Formula; Space group; Method; Remark; Bulk modulus B0 [GPa]; measured
In2AlGaTe2Se2; #1; PET-MAD-S 1.6 (machine-learned potential); -; 21; -
ScCuSSe; #12; SevenNet-l3i5+D3(BJ) (machine-learned potential); -; 67; -
SrCa2Zn; #123; HSE12s; -; 19; -
GaAlPSb; #160; DFT (PBEsol); -; 66; -
Ca2Sc6O; #225; DFT (PBEsol); -; 42; -
AlSbSiS; #156; rev-vdW-DF2; -; 29; -
MnFe2In; Fm-3m; DFT-LDA; "not the ground state; doubtful"; 209; -
LaTlS2; #160; DFT (PBEsol); -; 42; -
TiTaB2; #38; DFT (PBEsol); -; 261; -
La3YC8; Immm; DFT (PBEsol); -; 106; -
SnSc4Se7; #164; DFT-LDA; -; 39; -
Sc5Ir; #12; DFT (PBEsol); -; 69; -
Ba3ZnO4; #167; DFT (PBEsol); -; 79; -
Pd2SiGeS8; P-1; HSE06+D3(BJ); -; 55; -
EuAg3Ga; I4mm; DFT (PBEsol); -; 72; -
Zr4ZnSn; #97; DFT (PBEsol); -; 111; -
Ni2NbPO7; #8; DFT (PBEsol); not the ground state; 127; -
Cu2Al2SeSTe2; #5; DFT (PBEsol); -; 67; -
CdHg3Se2Te2; Cmm2; DFT-LDA; -; 55; -
Fe2NiGa; #216; PET-OMat-S (machine-learned potential); -; 165; -
YScCdAg; #216; PET-OMat-S (machine-learned potential); -; 65; -
Cu2Rh3Al5; P4/mmm; DFT (PBEsol); -; 176; -
rock-salt TiN; Fm-3m; DFT (PBEsol); -; 301; bulk modulus = 325 GPa (cubic)
SrSc2HfO6; #164; PET-OMat-S (machine-learned potential); -; 141; -
CuGeAsTe; R3m; PET-MAD-S 1.6 (machine-learned potential); -; 59; -
InGa4N5; R3m; DFT (PBEsol); -; 173; -
TaSiC2; #186; r2SCAN meta-GGA; -; 209; -
BaAs2Te4; #166; DFT-LDA; -; 52; -
MgTiGa2; #123; DFT (PBEsol); -; 93; -
Sn5SeTe4; R-3m; SevenNet-0 (machine-learned potential); -; 42; -
Zr2GaC; #166; DFT (PBEsol); -; 135; -
Nb2Se3; #11; DFT (PBEsol); -; 89; -